Calculated properties

| Formula | Symmetry | System | Method | Result |
|---|---|---|---|---|
| double perovskite Ca₂FeSbO₆ | - | 300 K | r²SCAN+U | lattice component of thermal conductivity (κl) 6.2 W m⁻¹ K⁻¹; lattice thermal conductivity without isotope scattering 6.2 W m⁻¹ K⁻¹; lattice thermal conductivity of a polycrystal with 100 nm grains 4.4 W m⁻¹ K⁻¹; thermal diffusivity α (lattice only) 2.2 mm²/s; heat capacity at constant volume (Cv) 2.78 MJ/(m³ K); Cv-weighted anharmonic phonon linewidth as % of frequency 2.0 |
| K₂Hf₃OF₁₂ | R3̄m | 600 K | r2SCAN meta-GGA | median mean free path of heat-carrying phonons 7.9 nm; median heat-carrier speed 2.2 km s⁻¹; median lifetime of heat-carrying phonons 2.5 ps |
| Sc₃PtAl₃Ge₂ | P6̄2m | - | PBEsol + spin-orbit coupling | a-axis resistivity at 300 K 47 micro-ohm cm; resistivity ρc at T = 300 K 72 micro-ohm cm |
| RbClO3 | R3m | - | r2SCAN meta-GGA | frequency of the strongest IR mode 945 cm-1; integrated intensity of the strongest infrared absorption band 1265 km/mol; total IR intensity 1561 km/mol; highest infrared-active longitudinal optical mode frequency 1021 cm-1 |